[HSE06 (partly with r2SCAN force constants) + T-matrix and Boltzmann transport] 4H-SiC (space group P63mc), Zn on C's site, 4H polytype, hexagonal (h) C site, charge -1, 1 unpaired electron, no free-carrier scattering, 1e20 defects/cm³ (remark: the same calculation in r2SCAN missed its lab check on dopants that give free carriers; leaves out scattering by the defect's spin or reorientation; rough, as its electronic state depends on the k-points): mean phonon-defect scattering rate from the mass change alone (2 THz) = 0.29 ns⁻¹, mean phonon-defect scattering rate from the mass change alone (3 THz) = 1.8 ns⁻¹, mean phonon-defect scattering rate from the mass change alone (4 THz) = 7.8 ns⁻¹, mean phonon-defect scattering rate from the mass change alone (6 THz) = 120 ns⁻¹, mean phonon-defect scattering rate from the mass change alone (8 THz) = 120 ns⁻¹, mean phonon-defect scattering rate from the mass change alone (12 THz) = 56 ns⁻¹
[HSE06 (partly with r2SCAN force constants) + T-matrix and Boltzmann transport] monoclinic Ga2O3, Zr_Ga, octahedral Ga site, +1 charge state, free-carrier scattering neglected, defect concentration 1×10²⁰ cm⁻³ (remark: the same calculation in r2SCAN missed its lab check on dopants that give free carriers; the longest shear waves are probably too slow): mean phonon-defect scattering rate from the mass change alone (1 THz) = 0.0078 ns⁻¹